DFT results

1. Cu [Fm-3m], randomly placed I atoms on Cu sites, 2.9 per 100 lattice sites: GGA-PBEsol root mean square deviation (RMSD) of atomic positions from the lattice sites 0.14 angstrom, maximum principal strain relative to the perfect crystal at equal volume, in any cell, ±2 percentage points 0.7 %